Calculated properties

Formula & Symmetry & System & Functional & Remark & Result & experiment \\
\hline
Ca2Mg2Al15 & R-3m & (10-11) surface & DFT-r2SCAN & - & surface energy 0.8 J/m² & - \\
TaHf$_{3}$N(111) surface & Pm-3m & slab: large & RPBE & - & DFT (RPBE) adsorption energy for H* -1.172 eV & - \\
Mo$_{3}$N$_{2}$(010) surface & Immm & - & r2SCAN+rVV10 & - & E$_{vac}$ − E$_{F}$ 4.6 eV & - \\
ErPd3Zn2 & P63/mmc & (10-11) surface & DFT-r2SCAN & - & E$_{vac}$ − E$_{F}$ 3.9 eV & - \\
Cu2CdGeTe2Se2 & C2 & interstitial O & the study of a defect (r2SCAN+rVV10, against HSE06's band edges) & - & E$_{form}$ (mid-gap Fermi level, growth conditions favoring the defect) 1.77 eV; formation energy of the interstitial with the Fermi level at midgap, referenced to the pure element -1.06 eV & - \\
Cd2Si2AsP3 & C2 & - & DFT-r2SCAN & - & ion-clamped dielectric constant (r²SCAN) 9.98 & - \\
AcNaS$_{2}$ & I4$_{1}$/amd & - & DFT-r2SCAN & - & B$_{0}$ 41 GPa & - \\
ZnMg$_{2}$P$_{2}$(11-20) surface & P3m1 & - & the study of adsorption in HSE06 (starting from r2SCAN+rVV10's structures) & - & H adsorption energy (HSE06) 0.51 eV & - \\
WTaCsO$_{6}$ & Imma & - & DFT-r2SCAN & - & B$_{0}$ 133 GPa & - \\
scheelite-type yttrium orthovanadate & - & - & DFT-r2SCAN & - & γ_(001) for the most stable termination 0.844 J/m² & - \\
GaErF$_{6}$(100) surface & Fm-3m & - & band alignment in G0W0 (on r2SCAN's bands) & about 1.3 eV less on a face of like energy; 4f levels left out & ionization energy (G0W0) 14.53 eV; G0W0 electron affinity of the most stable surface 2.94 eV & - \\
CO$_{2}$ (carbon dioxide) & R-3c & (11-20) surface plane & DFT-r2SCAN & - & surface energy 0.1 J/m² & - \\
AlAgMg$_{2}$ & Cmcm & - & DFT-r2SCAN & - & calculated E$_{gap}$ 0.0 eV & - \\
CoPt8 & I4/mmm & - & DFT-r2SCAN & - & magnetic moment 0.5 μB/atom & - \\
IrNi$_{4}$(121) surface & I4/m & - & DFT-r2SCAN & - & r2SCAN energy change on adsorption of H$_{2}$O without dissociation -0.51 eV & - \\
PdMg$_{31}$Ge$_{16}$ & I-43m & - & B3LYP & - & density 3.20 g/cm³; energy relative to competing phases 26 meV atom⁻¹ & - \\
TaHfB$_{3}$(111) surface & Cmcm & - & DFT-r2SCAN & - & E$_{vac}$ − E$_{F}$ 4.0 eV & - \\
alpha-sodium ferrite & R-3m & - & a search for hops corrected in HSE06 (with a learned potential, which alone relaxed some or all structures) & - & HSE06 migration energy for vacancy-mediated O diffusion along the most favorable pathway 1.20 eV & - \\
Zr$_{4}$BN$_{2}$ & Cmcm & - & r2SCAN+rVV10 & - & B$_{0}$ 202 GPa & - \\
Al$_{2}$GeSe & I-42d & - & DFT-HSE06 & - & calculated E$_{g}$^dir 1.99 eV & - \\
Cd2Si2Sb3P & C2 & (210) surface & DFT-r2SCAN & - & surface energy 0.6 J/m² & - \\
Ga$_{2}$Ir$_{2}$Ac & P4/nmm & - & DFT-r2SCAN & - & E$_{form}$ -0.8 eV per atom & - \\
CuIr$_{2}$Y$_{2}$(112) surface & Immm & - & DFT-r2SCAN & - & surface energy 1.4 J/m² & - \\
iron vanadate-IV & - & - & DFT-HSE06 & - & calculated E$_{g}$^dir 3.12 eV; density 4.81 g/cm³; energy relative to competing phases 95 meV atom⁻¹ & FeVO4 (P-1): density 3.6 g/cm³; FeVO4 (phase I, P-1): band gap 2.1 eV \\
SnRh$_{3}$B & I4/mcm & - & DFT-r2SCAN & - & magnetic moment 0.0 μB/atom & - \\
β-indium monoselenide & - & Br in an interstitial position & the study of a defect (r2SCAN+rVV10, against HSE06's band edges) & - & E$_{form}$ (mid-gap Fermi level, growth conditions favoring the defect) 0.51 eV; formation energy of the interstitial with the Fermi level at midgap, referenced to the pure element -0.72 eV & - \\
AlIn$_{2}$N$_{3}$ & I-4m2 & - & r2SCAN+rVV10 & - & magnetic moment 0.0 μB/atom & - \\
ZnCu$_{2}$SiTe$_{2}$Se$_{2}$ & C2 & - & DFT-HSE06 & - & calculated E$_{gap}$ 1.4 eV & - \\
Rh$_{4}$Sc$_{2}$CaGe$_{3}$(113) surface & P-4m2 & - & DFT-r2SCAN & perhaps lowered by a distortion & surface energy 0.7 J/m² & - \\
ordered Ga$_{0.875}$Al$_{0.125}$As & F-43m & Cu substitutional on Ga & the study of a defect (r2SCAN, against HSE06's band edges) & - & E$_{form}$ (mid-gap Fermi level, growth conditions favoring the defect) 0.78 eV; defect formation energy at mid-gap on the lowest-energy site under the most favorable growth conditions 0.78 eV & - \\
GaAs3O6 & Cmc21 & - & r2SCAN+U & - & E$_{form}$ -1.4 eV per atom & - \\
Ni$_{2}$BaSb$_{2}$ & C2/m & - & DFT-r2SCAN & - & G 25 GPa; Young modulus 66 GPa & - \\